Calculated properties

| formula | symmetry | method | remark | D<sub>calc</sub> [g/cm^3] | experiment |
|---|---|---|---|---|---|
| germanium monosulfide | P2<sub>1</sub>2<sub>1</sub>2<sub>1</sub>, orthorhombic | r2SCAN meta-GGA | elastically unstable | 3.75 | GeS (amorphous): density = 3.31 g/cm³ |
| As2 P3 Sr8 | Cmmm, orthorhombic | r²SCAN+rVV10 | - | 3.82 | - |
| Al6 Sc5 Ti1 | Immm, orthorhombic | r2SCAN meta-GGA | - | 3.23 | - |
| B2 Fe2 O7 Sr1 | R32, rhombohedral | r²SCAN+U | - | 3.03 | - |
| Rh2 Sb1 Sn1 Sr1 | P4/nmm, tetragonal | r2SCAN meta-GGA | - | 8.06 | - |
| Au2 Ca1 F8 | Pnnm, orthorhombic | r2SCAN meta-GGA | - | 5.66 | - |
| Pd4 Pt1 Sb3 Sr2 | P-4m2, tetragonal | r2SCAN meta-GGA | - | 8.65 | - |
| Er4 O7 S3 Si2 | I4<sub>1</sub>/amd, tetragonal | r2SCAN meta-GGA | - | 6.88 | density = 6.813 g/cm³ (tetragonal, from X-ray lattice parameters) |
| NiNb2O6 | P42/mnm | r²SCAN+U | - | 5.55 | - |
| Ag3 Ca2 Ga1 Ge4 | P-4m2, tetragonal | r2SCAN meta-GGA | - | 6.22 | - |
| Ni3 Sb4 U3 | I-43d, cubic | r2SCAN meta-GGA | - | 10.9 | - |
| Na2 O1 Sb2 Ti2 | I4/mmm, tetragonal | r2SCAN meta-GGA | - | 4.65 | - |
| Ba1 La1 Mg1 O6 Sb1 | F-43m, cubic | r2SCAN meta-GGA | - | 6.63 | - |
| Bi1 Sn1 Ti6 | Amm2, orthorhombic | r2SCAN meta-GGA | - | 6.96 | - |
| Pb5Zr3Ti2O15 | Cmm2 | r2SCAN meta-GGA | - | 7.83 | - |
| C<sub>4</sub>H<sub>4</sub>CuO<sub>6</sub> | P2<sub>1</sub>2<sub>1</sub>2, orthorhombic | r²SCAN+rVV10 | - | 2.73 | - |